DFT results

[DFT (LDA)] MnAl₆Sn₂ in P6̄2m: enthalpy of formation = -0.04 eV/atom
[DFT-r2SCAN] BaCaTe2 in P4/mmm: mass density = 4.617 g/cc, mean NN distance = 3.386 Å, cell parameter a = 4.793 Å, lattice parameter c = 6.773 Å, Ca-site bond length averaged over the 6 nearest neighbours = 3.388 Å
[PBE0] O1-nickel dioxide, initial space group C2/m (remark: doubtful: it includes the strain energy of another functional's geometry): energy relative to the P3̄m1 phase = 0.17 meV atom⁻¹
[r2SCAN+rVV10] molybdenum trisulfide in Pnma: longest S–neighbour distance in the first coordination sphere = 2.543 Å